Calculations on an anatase TiO2 supercell of 8 formula units with 1 Ga and 1 P substituting for Ti (lowest-energy config. found, stress σ = 0) with HSE06 on r2SCAN+rVV10 geometries (remark: the same calculation in r2SCAN+rVV10 missed its lab check; these methods wrongly put other TiO2 phases below rutile) yield an energy relative to the rutile phase of -111.8 meV per formula unit.

Calculations on gaseous FeCl(CO) (name: carbonylchloroiron) with PBE0-D3(BJ)//ωB97X-D3(BJ) (remark: not checked against measurements) yield a vertical ionization energy of 8.80 eV, an adiabatic ionization energy of 8.21 eV, a vertical electron affinity of 1.16 eV, an adiabatic electron affinity of 1.36 eV and an anion vertical detachment energy of 1.50 eV.

With HSE06 on r2SCAN geometries, we obtain for an In atom (neighbours O at 2.08, 2.12, 2.12, 2.15 and 2.53 Å; nearest metal Ga at 3.07 Å; 4.18 Å from the defect) at an O vacancy (charge +1; the missing O was bonded to 1 In, 1 Ga and 2 Zn; nearest metals Zn at 1.9 Å, Zn at 1.9 Å, In at 2.2 Å, Ga at 2.9 Å and Ga at 3.6 Å) in amorphous In-Ga-Zn oxide (In:Ga:Zn = 1:1:2) (remark: not checked against measurements; a learned potential made the glass; it may ionize in a larger cell; this method's Ga and In couplings were 30 to 70% too small in two measured radicals; the isotropic part lacks core polarization; this form is never the stable one in HSE06) an isotropic ¹¹⁵In hyperfine coupling of 88.0 MHz, a principal ¹¹⁵In hyperfine value (smallest in size) of 87.0 MHz, a principal ¹¹⁵In hyperfine value (middle in size) of 87.0 MHz and a principal ¹¹⁵In hyperfine value (largest in size) of 89.0 MHz.

With r2SCAN+rVV10, we obtain for the reaction FC6H4NH2 → C6H5FN* + H* (by C-H scission) on bare ruthenium(0001) (surface cell area 1.01 nm²) a C-H distance at the transition state (a bond that the reaction breaks) of 1.66 Å, a lower bound on the transition state's imaginary frequency of 936 cm-1 and a zero-point correction to the transition-state energy (relative to the separated reactants) of -0.22 eV.